DFT results

1. MnPdPtO6 [P312]: LDA+U total magnetic moment per atom 0.3 Bohr magnetons per atom
2. FePt2Ni, slab cut parallel to the (100) plane, roughly 9 Å in thickness, outermost Fe sites occupied by Mn: r²SCAN total magnetic moment per atom 1.3 Bohr magnetons per atom
3. KPrTe2(11-20) surface [R-3m], t_film = 4.6 Å: PBEsol+U total magnetic moment per atom 0.5 Bohr magnetons per atom
4. V3Se4 [C2/m]: HSE total magnetic moment per atom 0.3 Bohr magnetons per atom
5. TaNb2Co9, slab cut parallel to the (0001) plane, around 12 Å in thickness, indices relative to the ordered structure's axes, outermost Co exchanged for Al: r²SCAN total magnetic moment per atom 0.3 Bohr magnetons per atom
6. MnRhNiGa [F-43m], (110) surface, 8.3 Å film: r2SCAN+rVV10 total magnetic moment per atom 1.2 Bohr magnetons per atom
7. U2Ir2In(100) surface [P4/mbm], t_film = 3.8 Å: r²SCAN total magnetic moment per atom 0.9 Bohr magnetons per atom
8. VInF3(010) surface [C2/m], t_film = 8.0 Å: GGA-PBEsol total magnetic moment per atom 0.5 Bohr magnetons per atom